Calculated properties

Task: estimate the ωB97M-V/SMD//B3LYP-D4 with no outer waters result for aqueous [CrCl2(OH)3(H2O)]²⁻ (octahedral, quartet).
Answer: lowest Wiberg bond order from Cr to Cl 0.34, highest Wiberg bond order from Cr to Cl 0.36, lowest Wiberg bond order from Cr to hydroxide 0.53, highest Wiberg bond order from Cr to hydroxide 0.57 and Wiberg bond order from Cr to water 0.20

Task: estimate the ωB97M-V/SMD//B3LYP-D4 with no outer waters result for aqueous [CrO2Cl2(OH)]⁻ (trigonal bipyramidal, singlet).
Answer: lowest Wiberg bond order from Cr to Cl 0.49, highest Wiberg bond order from Cr to Cl 0.56, Wiberg bond order from Cr to oxo 1.85 and Wiberg bond order from Cr to hydroxide 0.68